Calculated properties

Within HSE06+D3, Sb2S2ICl (Pmc21) is found to have a ΔHf of -0.49 eV/atom.
MoBe4C3 (R-3m) was studied in r²SCAN, where its ΔHf equals -0.26 eV/atom.
Within HSE, Li2AcSbS4 (C2) is found to have a ΔHf of -1.35 eV/atom.
Be2Os(CN)6 (No. 71) was studied in r²SCAN, where its ΔHf equals -0.19 eV/atom.
Pr3NbSb5 (No. 193) was studied in r2SCAN+rVV10, where its ΔHf equals -0.99 eV/atom.
Within r²SCAN, Na2CdGeO4 (No. 31) is found to have a ΔHf of -1.77 eV/atom.
YZr2 (No. 63) was studied in r²SCAN, where its ΔHf equals 0.07 eV/atom.
Within GGA-PBE, V2AlB2 (No. 187) is found to have a ΔHf of -0.62 eV/atom.